DFT results

r2SCAN predicts that wurtzite GaN co-doped with Zn (25% of cation sites) and Sn (25% of cation sites) (stress-free, one quasi-random Ga24Zn12Sn12N48 cell, single domain) (remark: not checked against measurements; the gap is narrow, which makes responses unsure) has a piezoelectric stress constant e33 of 0.95 C/m², a piezoelectric stress constant e31 of -0.46 C/m², a piezoelectric stress constant e15 of -0.32 C/m² and an effective thin-film piezoelectric coefficient e31,f of -0.73 C/m².
r2SCAN+rVV10 gives polar orthorhombic Hf0.5Zr0.5O2 (space group Pca2_1) with 6.25% of the cations replaced by Al and 3.12% of the anions replaced by F (stress-free, one quasi-random Hf15Zr15Al2O62F2 cell, single domain, axis 1 the long one and 3 along the polarization as counted from fluorite) (remark: not checked against measurements) a piezoelectric stress constant e33 of -1.52 C/m², a piezoelectric stress constant e31 of -2.11 C/m², a piezoelectric stress constant e32 of -1.73 C/m², a piezoelectric stress constant e15 of -0.39 C/m² and a piezoelectric stress constant e24 of 0.60 C/m².